Computed values

YAc$_{3}$Nb$_{4}$O$_{16}$ (P$\bar{4}$) | r2SCAN+rVV10 | mass density: 6.74 g/cm^3 | energy relative to the most stable decomposition products: 14 meV per atom | cohesive energy: 7.15 eV atom⁻¹